crystal; space group; system; theory; E_f [eV]
GeSi3C3Sn; Cm; neutral Ge vacancy (VGe), 32-atom supercell, referenced to the pure elements; PET-OMat-S (machine-learned potential); 1.69
WMo2ReS8; Pmm2; neutral S vacancy (next to 1 Mo and 2 W), 24-atom cell, from the pure elements; r2SCAN+D3(BJ); 3.41